First-principles data

1. Bi4 Ge1 Sn1 Te8 (space group C2/m, #12), nanosheet, 2 layers: PBE0@PBE CBM depth below vacuum 3.93 eV
2. Ga1 N2 Sc1 (space group R3̄m, #166), (101̄0) slab, 5.4 Å film: HSE06 CBM depth below vacuum 2.15 eV